Formula & Symmetry & Functional & Magnetic moment per atom [μB/atom] \\
\hline
YBiCr2O8 & F222 & r²SCAN+U & 0.17 \\
monoclinic MnRu$_{2}$ & C2/m & r2SCAN & 0.00 \\